Calculated properties

At the DFT-PBE level, Zn2SeS (No. 8) (remark: doubtful: it includes the strain energy of another functional's geometry) shows an energy of mixing from ZnSe and ZnS in the P63mc structure of 10.38 meV/atom.